First-principles data

Crystal, Symmetry, Case, Theory, Work function Φ [eV]
rhombohedral TaCaN2(11-20) surface, R-3m, 9.4 Å thick layer, HISS+SOC, 2.1
tetragonal Al3RhRu2(1 1 0) surface, P4/mmm, 4.2 Å thick layer, HSE06, 4.8